First-principles data

gaseous Zr(NMe2)2, name: bis(dimethylamido)zirconium
functional: binary-encounter-Bethe (BEB) theory on Hartree-Fock orbitals with an ωB97M-V threshold
remark: not checked against measurements; its ionization threshold is unsure; Hartree-Fock's electronic state may differ from DFT's; a ground state's spin is unsure; spin-contaminated
electron-impact total ionization cross section (TICS) at 8 eV: 1.11 Å²
electron-impact total ionization cross section (TICS) at 10 eV: 2.22 Å²
electron-impact total ionization cross section (TICS) at 12 eV: 3.51 Å²
electron-impact total ionization cross section (TICS) at 15 eV: 5.54 Å²
electron-impact total ionization cross section (TICS) at 20 eV: 9.67 Å²
electron-impact total ionization cross section (TICS) at 30 eV: 15.6 Å²

gaseous V(OiPr)3, name: triisopropoxovanadium
functional: binary-encounter-Bethe (BEB) theory on Hartree-Fock orbitals with an ωB97M-V threshold
remark: not checked against measurements; Hartree-Fock's electronic state may differ from DFT's
electron-impact total ionization cross section (TICS) at 8 eV: 0.0589 Å²
electron-impact total ionization cross section (TICS) at 10 eV: 0.237 Å²
electron-impact total ionization cross section (TICS) at 12 eV: 0.538 Å²
electron-impact total ionization cross section (TICS) at 15 eV: 2.45 Å²
electron-impact total ionization cross section (TICS) at 20 eV: 8.66 Å²
electron-impact total ionization cross section (TICS) at 30 eV: 18.7 Å²

gaseous MoCl3(NCMe)2, name: bis(acetonitrile)trichloromolybdenum
functional: binary-encounter-Bethe (BEB) theory on Hartree-Fock orbitals with an ωB97M-V threshold
remark: not checked against measurements; Hartree-Fock's electronic state may differ from DFT's
electron-impact total ionization cross section (TICS) at 8 eV: 0.186 Å²
electron-impact total ionization cross section (TICS) at 10 eV: 0.486 Å²
electron-impact total ionization cross section (TICS) at 12 eV: 1.64 Å²
electron-impact total ionization cross section (TICS) at 15 eV: 4.98 Å²
electron-impact total ionization cross section (TICS) at 20 eV: 10.8 Å²
electron-impact total ionization cross section (TICS) at 30 eV: 19.1 Å²

gaseous AlH(NiPr2), name: (diisopropylamido)hydridoaluminium
functional: binary-encounter-Bethe (BEB) theory on Hartree-Fock orbitals with an ωB97M-V threshold
remark: not checked against measurements
electron-impact total ionization cross section (TICS) at 8 eV: 0.240 Å²
electron-impact total ionization cross section (TICS) at 10 eV: 0.814 Å²
electron-impact total ionization cross section (TICS) at 12 eV: 1.50 Å²
electron-impact total ionization cross section (TICS) at 15 eV: 3.36 Å²
electron-impact total ionization cross section (TICS) at 20 eV: 8.11 Å²
electron-impact total ionization cross section (TICS) at 30 eV: 15.0 Å²

gaseous OsMe2, name: dimethylosmium
functional: binary-encounter-Bethe (BEB) theory on Hartree-Fock orbitals with an ωB97M-V threshold
remark: not checked against measurements; Hartree-Fock's electronic state may differ from DFT's
electron-impact total ionization cross section (TICS) at 8 eV: 0.0631 Å²
electron-impact total ionization cross section (TICS) at 10 eV: 0.483 Å²
electron-impact total ionization cross section (TICS) at 12 eV: 1.19 Å²
electron-impact total ionization cross section (TICS) at 15 eV: 2.66 Å²
electron-impact total ionization cross section (TICS) at 20 eV: 5.56 Å²
electron-impact total ionization cross section (TICS) at 30 eV: 9.28 Å²

gaseous Lu(OH)2, name: dihydroxolutetium
functional: binary-encounter-Bethe (BEB) theory on Hartree-Fock orbitals with an ωB97M-V threshold
remark: not checked against measurements; Hartree-Fock's electronic state may differ from DFT's
electron-impact total ionization cross section (TICS) at 8 eV: 0.606 Å²
electron-impact total ionization cross section (TICS) at 10 eV: 1.15 Å²
electron-impact total ionization cross section (TICS) at 12 eV: 1.56 Å²
electron-impact total ionization cross section (TICS) at 15 eV: 2.39 Å²
electron-impact total ionization cross section (TICS) at 20 eV: 3.84 Å²
electron-impact total ionization cross section (TICS) at 30 eV: 5.78 Å²

gaseous NbO(OH), name: hydroxooxoniobium
functional: binary-encounter-Bethe (BEB) theory on Hartree-Fock orbitals with an ωB97M-V threshold
remark: not checked against measurements; Hartree-Fock's electronic state may differ from DFT's
electron-impact total ionization cross section (TICS) at 8 eV: 0.0910 Å²
electron-impact total ionization cross section (TICS) at 10 eV: 0.430 Å²
electron-impact total ionization cross section (TICS) at 12 eV: 0.822 Å²
electron-impact total ionization cross section (TICS) at 15 eV: 1.60 Å²
electron-impact total ionization cross section (TICS) at 20 eV: 3.25 Å²
electron-impact total ionization cross section (TICS) at 30 eV: 5.44 Å²

gaseous W(CO)2(PH3), name: dicarbonyl(phosphine)tungsten
functional: binary-encounter-Bethe (BEB) theory on Hartree-Fock orbitals with an ωB97M-V threshold
remark: not checked against measurements; Hartree-Fock's electronic state may differ from DFT's
electron-impact total ionization cross section (TICS) at 8 eV: 0.473 Å²
electron-impact total ionization cross section (TICS) at 10 eV: 1.93 Å²
electron-impact total ionization cross section (TICS) at 12 eV: 3.21 Å²
electron-impact total ionization cross section (TICS) at 15 eV: 4.94 Å²
electron-impact total ionization cross section (TICS) at 20 eV: 8.40 Å²
electron-impact total ionization cross section (TICS) at 30 eV: 13.3 Å²

gaseous La(NH2)2, name: diamidolanthanum
functional: binary-encounter-Bethe (BEB) theory on Hartree-Fock orbitals with an ωB97M-V threshold
remark: not checked against measurements; Hartree-Fock's electronic state may differ from DFT's
electron-impact total ionization cross section (TICS) at 8 eV: 2.41 Å²
electron-impact total ionization cross section (TICS) at 10 eV: 3.39 Å²
electron-impact total ionization cross section (TICS) at 12 eV: 4.48 Å²
electron-impact total ionization cross section (TICS) at 15 eV: 5.97 Å²
electron-impact total ionization cross section (TICS) at 20 eV: 8.02 Å²
electron-impact total ionization cross section (TICS) at 30 eV: 10.3 Å²

gaseous AlEt2, name: diethylaluminium
functional: binary-encounter-Bethe (BEB) theory on Hartree-Fock orbitals with an ωB97M-V threshold
remark: not checked against measurements
electron-impact total ionization cross section (TICS) at 8 eV: 0.359 Å²
electron-impact total ionization cross section (TICS) at 10 eV: 0.893 Å²
electron-impact total ionization cross section (TICS) at 12 eV: 1.57 Å²
electron-impact total ionization cross section (TICS) at 15 eV: 3.12 Å²
electron-impact total ionization cross section (TICS) at 20 eV: 6.58 Å²
electron-impact total ionization cross section (TICS) at 30 eV: 11.2 Å²

gaseous Nb(OMe)3, name: trimethoxoniobium
functional: binary-encounter-Bethe (BEB) theory on Hartree-Fock orbitals with an ωB97M-V threshold
remark: not checked against measurements; Hartree-Fock's electronic state may differ from DFT's
electron-impact total ionization cross section (TICS) at 8 eV: 0.906 Å²
electron-impact total ionization cross section (TICS) at 10 eV: 1.65 Å²
electron-impact total ionization cross section (TICS) at 12 eV: 2.25 Å²
electron-impact total ionization cross section (TICS) at 15 eV: 3.89 Å²
electron-impact total ionization cross section (TICS) at 20 eV: 7.15 Å²
electron-impact total ionization cross section (TICS) at 30 eV: 12.5 Å²

gaseous Ir(cod), name: (1,5-cyclooctadiene)iridium
functional: binary-encounter-Bethe (BEB) theory on Hartree-Fock orbitals with an ωB97M-V threshold
remark: not checked against measurements; Hartree-Fock's electronic state may differ from DFT's
electron-impact total ionization cross section (TICS) at 8 eV: 0.434 Å²
electron-impact total ionization cross section (TICS) at 10 eV: 1.14 Å²
electron-impact total ionization cross section (TICS) at 12 eV: 2.64 Å²
electron-impact total ionization cross section (TICS) at 15 eV: 5.65 Å²
electron-impact total ionization cross section (TICS) at 20 eV: 11.2 Å²
electron-impact total ionization cross section (TICS) at 30 eV: 19.2 Å²

gaseous Ru(CO)2(N2), name: dicarbonyl(dinitrogen)ruthenium
functional: binary-encounter-Bethe (BEB) theory on Hartree-Fock orbitals with an ωB97M-V threshold
remark: not checked against measurements; Hartree-Fock's electronic state may differ from DFT's
electron-impact total ionization cross section (TICS) at 8 eV: 0.150 Å²
electron-impact total ionization cross section (TICS) at 10 eV: 0.662 Å²
electron-impact total ionization cross section (TICS) at 12 eV: 1.53 Å²
electron-impact total ionization cross section (TICS) at 15 eV: 2.74 Å²
electron-impact total ionization cross section (TICS) at 20 eV: 4.87 Å²
electron-impact total ionization cross section (TICS) at 30 eV: 8.92 Å²

gaseous GeMe2(NMe2), name: (dimethylamido)dimethylgermanium
functional: binary-encounter-Bethe (BEB) theory on Hartree-Fock orbitals with an ωB97M-V threshold
remark: not checked against measurements
electron-impact total ionization cross section (TICS) at 8 eV: 0.265 Å²
electron-impact total ionization cross section (TICS) at 10 eV: 0.706 Å²
electron-impact total ionization cross section (TICS) at 12 eV: 1.35 Å²
electron-impact total ionization cross section (TICS) at 15 eV: 2.76 Å²
electron-impact total ionization cross section (TICS) at 20 eV: 6.58 Å²
electron-impact total ionization cross section (TICS) at 30 eV: 12.1 Å²

gaseous Rh(acac)(chd), name: (acetylacetonato)(1,3-cyclohexadiene)rhodium
functional: binary-encounter-Bethe (BEB) theory on Hartree-Fock orbitals with an ωB97M-V threshold
remark: not checked against measurements; Hartree-Fock's electronic state may differ from DFT's
electron-impact total ionization cross section (TICS) at 8 eV: 0.168 Å²
electron-impact total ionization cross section (TICS) at 10 eV: 0.782 Å²
electron-impact total ionization cross section (TICS) at 12 eV: 2.11 Å²
electron-impact total ionization cross section (TICS) at 15 eV: 4.91 Å²
electron-impact total ionization cross section (TICS) at 20 eV: 11.5 Å²
electron-impact total ionization cross section (TICS) at 30 eV: 21.8 Å²

gaseous InH(OH2), name: aquahydridoindium
functional: binary-encounter-Bethe (BEB) theory on Hartree-Fock orbitals with an ωB97M-V threshold
remark: not checked against measurements
electron-impact total ionization cross section (TICS) at 8 eV: 0.114 Å²
electron-impact total ionization cross section (TICS) at 10 eV: 0.865 Å²
electron-impact total ionization cross section (TICS) at 12 eV: 1.51 Å²
electron-impact total ionization cross section (TICS) at 15 eV: 2.55 Å²
electron-impact total ionization cross section (TICS) at 20 eV: 3.97 Å²
electron-impact total ionization cross section (TICS) at 30 eV: 5.74 Å²

gaseous MoO(OMe)2, name: dimethoxooxomolybdenum
functional: binary-encounter-Bethe (BEB) theory on Hartree-Fock orbitals with an ωB97M-V threshold
remark: not checked against measurements; Hartree-Fock's electronic state may differ from DFT's; a ground state's spin is unsure
electron-impact total ionization cross section (TICS) at 8 eV: 0.110 Å²
electron-impact total ionization cross section (TICS) at 10 eV: 0.525 Å²
electron-impact total ionization cross section (TICS) at 12 eV: 0.896 Å²
electron-impact total ionization cross section (TICS) at 15 eV: 1.96 Å²
electron-impact total ionization cross section (TICS) at 20 eV: 4.54 Å²
electron-impact total ionization cross section (TICS) at 30 eV: 8.89 Å²

gaseous Ta(OH)4, name: tetrahydroxotantalum
functional: binary-encounter-Bethe (BEB) theory on Hartree-Fock orbitals with an ωB97M-V threshold
remark: not checked against measurements; Hartree-Fock's electronic state may differ from DFT's
electron-impact total ionization cross section (TICS) at 8 eV: 0.136 Å²
electron-impact total ionization cross section (TICS) at 10 eV: 0.388 Å²
electron-impact total ionization cross section (TICS) at 12 eV: 0.602 Å²
electron-impact total ionization cross section (TICS) at 15 eV: 1.24 Å²
electron-impact total ionization cross section (TICS) at 20 eV: 3.34 Å²
electron-impact total ionization cross section (TICS) at 30 eV: 6.79 Å²

gaseous SiCl2(NEtMe), name: dichloro(ethylmethylamido)silicon
functional: binary-encounter-Bethe (BEB) theory on Hartree-Fock orbitals with an ωB97M-V threshold
remark: not checked against measurements
electron-impact total ionization cross section (TICS) at 8 eV: 0.0494 Å²
electron-impact total ionization cross section (TICS) at 10 eV: 0.327 Å²
electron-impact total ionization cross section (TICS) at 12 eV: 0.722 Å²
electron-impact total ionization cross section (TICS) at 15 eV: 2.24 Å²
electron-impact total ionization cross section (TICS) at 20 eV: 6.43 Å²
electron-impact total ionization cross section (TICS) at 30 eV: 12.6 Å²

gaseous Mo(CO)2(NH3), name: amminedicarbonylmolybdenum
functional: binary-encounter-Bethe (BEB) theory on Hartree-Fock orbitals with an ωB97M-V threshold
remark: not checked against measurements; Hartree-Fock's electronic state may differ from DFT's; a ground state's spin is unsure
electron-impact total ionization cross section (TICS) at 8 eV: 0.942 Å²
electron-impact total ionization cross section (TICS) at 10 eV: 2.44 Å²
electron-impact total ionization cross section (TICS) at 12 eV: 3.70 Å²
electron-impact total ionization cross section (TICS) at 15 eV: 5.20 Å²
electron-impact total ionization cross section (TICS) at 20 eV: 8.15 Å²
electron-impact total ionization cross section (TICS) at 30 eV: 12.5 Å²

gaseous ZrH2, name: zirconium dihydride
functional: binary-encounter-Bethe (BEB) theory on Hartree-Fock orbitals with an ωB97M-V threshold
remark: not checked against measurements; Hartree-Fock's electronic state may differ from DFT's
electron-impact total ionization cross section (TICS) at 8 eV: 0.233 Å²
electron-impact total ionization cross section (TICS) at 10 eV: 0.755 Å²
electron-impact total ionization cross section (TICS) at 12 eV: 1.63 Å²
electron-impact total ionization cross section (TICS) at 15 eV: 3.09 Å²
electron-impact total ionization cross section (TICS) at 20 eV: 4.78 Å²
electron-impact total ionization cross section (TICS) at 30 eV: 6.35 Å²

gaseous Rh(CO)3, name: tricarbonylrhodium
functional: binary-encounter-Bethe (BEB) theory on Hartree-Fock orbitals with an ωB97M-V threshold
remark: not checked against measurements; Hartree-Fock's electronic state may differ from DFT's
electron-impact total ionization cross section (TICS) at 8 eV: 0.0293 Å²
electron-impact total ionization cross section (TICS) at 10 eV: 0.233 Å²
electron-impact total ionization cross section (TICS) at 12 eV: 0.721 Å²
electron-impact total ionization cross section (TICS) at 15 eV: 1.74 Å²
electron-impact total ionization cross section (TICS) at 20 eV: 3.60 Å²
electron-impact total ionization cross section (TICS) at 30 eV: 7.50 Å²

gaseous Ir(MeCp)(chd), name: (1,3-cyclohexadiene)(methylcyclopentadienyl)iridium
functional: binary-encounter-Bethe (BEB) theory on Hartree-Fock orbitals with an ωB97M-V threshold
remark: not checked against measurements; Hartree-Fock's electronic state may differ from DFT's
electron-impact total ionization cross section (TICS) at 8 eV: 0.229 Å²
electron-impact total ionization cross section (TICS) at 10 eV: 1.13 Å²
electron-impact total ionization cross section (TICS) at 12 eV: 2.85 Å²
electron-impact total ionization cross section (TICS) at 15 eV: 6.19 Å²
electron-impact total ionization cross section (TICS) at 20 eV: 13.1 Å²
electron-impact total ionization cross section (TICS) at 30 eV: 23.3 Å²

gaseous LaCl2, name: lanthanum dichloride
functional: binary-encounter-Bethe (BEB) theory on Hartree-Fock orbitals with an ωB97M-V threshold
remark: not checked against measurements; Hartree-Fock's electronic state may differ from DFT's
electron-impact total ionization cross section (TICS) at 8 eV: 0.896 Å²
electron-impact total ionization cross section (TICS) at 10 eV: 1.60 Å²
electron-impact total ionization cross section (TICS) at 12 eV: 2.11 Å²
electron-impact total ionization cross section (TICS) at 15 eV: 4.19 Å²
electron-impact total ionization cross section (TICS) at 20 eV: 7.09 Å²
electron-impact total ionization cross section (TICS) at 30 eV: 10.1 Å²

gaseous CoMe(CO)3, name: tricarbonyl(methyl)cobalt
functional: binary-encounter-Bethe (BEB) theory on Hartree-Fock orbitals with an ωB97M-V threshold
remark: not checked against measurements; its ionization threshold is unsure; Hartree-Fock's electronic state may differ from DFT's; a ground state's spin is unsure
electron-impact total ionization cross section (TICS) at 8 eV: 0.108 Å²
electron-impact total ionization cross section (TICS) at 10 eV: 0.541 Å²
electron-impact total ionization cross section (TICS) at 12 eV: 0.971 Å²
electron-impact total ionization cross section (TICS) at 15 eV: 1.83 Å²
electron-impact total ionization cross section (TICS) at 20 eV: 3.72 Å²
electron-impact total ionization cross section (TICS) at 30 eV: 7.80 Å²

gaseous Zn(SiMe3), name: (trimethylsilyl)zinc
functional: binary-encounter-Bethe (BEB) theory on Hartree-Fock orbitals with an ωB97M-V threshold
remark: not checked against measurements
electron-impact total ionization cross section (TICS) at 8 eV: 0.580 Å²
electron-impact total ionization cross section (TICS) at 10 eV: 1.27 Å²
electron-impact total ionization cross section (TICS) at 12 eV: 2.13 Å²
electron-impact total ionization cross section (TICS) at 15 eV: 3.77 Å²
electron-impact total ionization cross section (TICS) at 20 eV: 7.35 Å²
electron-impact total ionization cross section (TICS) at 30 eV: 12.1 Å²

gaseous MnH(CO)3, name: tricarbonylhydridomanganese
functional: binary-encounter-Bethe (BEB) theory on Hartree-Fock orbitals with an ωB97M-V threshold
remark: not checked against measurements; Hartree-Fock's electronic state may differ from DFT's; a ground state's spin is unsure
electron-impact total ionization cross section (TICS) at 8 eV: 0.0559 Å²
electron-impact total ionization cross section (TICS) at 10 eV: 0.271 Å²
electron-impact total ionization cross section (TICS) at 12 eV: 0.620 Å²
electron-impact total ionization cross section (TICS) at 15 eV: 1.26 Å²
electron-impact total ionization cross section (TICS) at 20 eV: 2.76 Å²
electron-impact total ionization cross section (TICS) at 30 eV: 6.19 Å²

gaseous MoCp(OMe)2, name: (cyclopentadienyl)dimethoxomolybdenum
functional: binary-encounter-Bethe (BEB) theory on Hartree-Fock orbitals with an ωB97M-V threshold
remark: not checked against measurements; its ionization threshold is unsure; Hartree-Fock's electronic state may differ from DFT's
electron-impact total ionization cross section (TICS) at 8 eV: 0.293 Å²
electron-impact total ionization cross section (TICS) at 10 eV: 0.774 Å²
electron-impact total ionization cross section (TICS) at 12 eV: 1.87 Å²
electron-impact total ionization cross section (TICS) at 15 eV: 4.01 Å²
electron-impact total ionization cross section (TICS) at 20 eV: 8.67 Å²
electron-impact total ionization cross section (TICS) at 30 eV: 16.0 Å²

gaseous BMe(NH2), name: amido(methyl)boron
functional: binary-encounter-Bethe (BEB) theory on Hartree-Fock orbitals with an ωB97M-V threshold
remark: not checked against measurements
electron-impact total ionization cross section (TICS) at 8 eV: 0.115 Å²
electron-impact total ionization cross section (TICS) at 10 eV: 0.442 Å²
electron-impact total ionization cross section (TICS) at 12 eV: 0.731 Å²
electron-impact total ionization cross section (TICS) at 15 eV: 1.39 Å²
electron-impact total ionization cross section (TICS) at 20 eV: 2.98 Å²
electron-impact total ionization cross section (TICS) at 30 eV: 5.35 Å²

gaseous ZrCl(NH2)2, name: diamidochlorozirconium
functional: binary-encounter-Bethe (BEB) theory on Hartree-Fock orbitals with an ωB97M-V threshold
remark: not checked against measurements; Hartree-Fock's electronic state may differ from DFT's
electron-impact total ionization cross section (TICS) at 8 eV: 0.293 Å²
electron-impact total ionization cross section (TICS) at 10 eV: 0.665 Å²
electron-impact total ionization cross section (TICS) at 12 eV: 1.16 Å²
electron-impact total ionization cross section (TICS) at 15 eV: 2.83 Å²
electron-impact total ionization cross section (TICS) at 20 eV: 5.76 Å²
electron-impact total ionization cross section (TICS) at 30 eV: 9.50 Å²

gaseous ZrEt, name: ethylzirconium
functional: binary-encounter-Bethe (BEB) theory on Hartree-Fock orbitals with an ωB97M-V threshold
remark: not checked against measurements; Hartree-Fock's electronic state may differ from DFT's; a ground state's spin is unsure
electron-impact total ionization cross section (TICS) at 8 eV: 1.06 Å²
electron-impact total ionization cross section (TICS) at 10 eV: 2.31 Å²
electron-impact total ionization cross section (TICS) at 12 eV: 3.58 Å²
electron-impact total ionization cross section (TICS) at 15 eV: 5.20 Å²
electron-impact total ionization cross section (TICS) at 20 eV: 7.68 Å²
electron-impact total ionization cross section (TICS) at 30 eV: 10.5 Å²

gaseous FeMe, name: methyliron
functional: binary-encounter-Bethe (BEB) theory on Hartree-Fock orbitals with an ωB97M-V threshold
remark: not checked against measurements; Hartree-Fock's electronic state may differ from DFT's
electron-impact total ionization cross section (TICS) at 8 eV: 0.193 Å²
electron-impact total ionization cross section (TICS) at 10 eV: 0.689 Å²
electron-impact total ionization cross section (TICS) at 12 eV: 1.25 Å²
electron-impact total ionization cross section (TICS) at 15 eV: 2.10 Å²
electron-impact total ionization cross section (TICS) at 20 eV: 3.60 Å²
electron-impact total ionization cross section (TICS) at 30 eV: 5.45 Å²